Calculated properties

DFT-LDA gives orthorhombic ordered Cs0.5Rb1.5PCl5 (Pmm2) a volume of 27.8 Å³/atom.
PET-OMat-S (machine-learned potential) gives orthorhombic Ti2NbSb (Ama2) (-0.75% (001) biaxial strain) a volume of 18.0 Å³/atom.